## Cs₂MoC₂O₄S₅ in #33
r2SCAN shifted to the HSE06 gap results
calculated onset above band gap: 0.03 eV
onset of direct absorption at 10 per μm: 2.83 eV
direct absorption at 589 nm: 0.00 per μm
efficiency of an ideal solar cell 0.5 μm thick by direct absorption: 12.5 %

## ZrRuB₄ in #65
DFT (r2SCAN) results
volume: 10 Å³/atom

## Mn₂Al₅Ge₅ in #63
DFT (r2SCAN) results
electrons per atom (filled shells, Mn 3d): 5.9
band centre from the Fermi level (filled shells, Mn 3d): -2.55 eV
electrons per atom (filled shells, Al 3p): 1.9
band centre from the Fermi level (filled shells, Al 3p): -5.04 eV
electrons per atom (filled shells, Ge 4s): 1.3
band centre from the Fermi level (filled shells, Ge 4s): -8.77 eV

## AuZrF6 in P-1
hybrid DFT (HSE06) results
calculated least direct gap: 3.26 eV
calculated band gap with spin-orbit coupling: 3.06 eV

## Mn₆(PO₄)₄·H₂O in #9
r2SCAN+U results
bulk over shear modulus: 2.85
longitudinal sound speed: 6.49 km/s
transverse sound speed: 3.17 km/s
mean sound speed: 3.56 km/s
Debye temperature: 470 K
minimum lattice thermal conductivity: 1.4 W/(m K)

## Sc₂Hf₆Zr in #12
DFT (r2SCAN) results
volume: 23 Å³/atom

## FePd₉Al₂ in #123
DFT (r2SCAN) results
field gradient Vzz (Fe): 0.07 ×10²¹ V/m²
field gradient's asymmetry (Fe): 0.00
field gradient Vzz (Al): -0.07 ×10²¹ V/m²
field gradient's asymmetry (Al): 0.00
quadrupole coupling size (Al): 0.238 MHz
highest NQR line (Al): 0.071 MHz

## U₄C₂N in #166
DFT (r2SCAN) results
permittivity at 633 nm (ε1): 9.0
permittivity at 633 nm (ε2): 17

## Ca₃Hf₃WN₈ in #166
DFT (r2SCAN) results
electrons per atom (filled shells, Hf 5d): 2.0
band centre from the valence band top (filled shells, Hf 5d): -3.20 eV
electrons per atom (filled shells, W 5d): 3.4
band centre from the valence band top (filled shells, W 5d): -4.22 eV
electrons per atom (filled shells, N 2p): 4.3
band centre from the valence band top (filled shells, N 2p): -2.52 eV

## Sr2MnSbO6 in I4/m
r2SCAN+U results
nearest neighbours (Mn–O): 1.93 Å
nearest neighbours (Sb–O): 1.96 Å
nearest neighbours (Sr–O): 2.62 Å

## BiCuPdSe₃ in #19
DFT (r2SCAN) results
calculated least direct gap: 0.53 eV
calculated band gap with spin-orbit coupling: 0.39 eV

## Y₆AgSi₂S₁₄ in #1
r2SCAN shifted to the HSE06 gap results
refractive index at 589 nm (at 57° from b): 2.63
refractive index at 589 nm (at 43° from b): 2.76
refractive index at 589 nm (at 39° from c): 2.74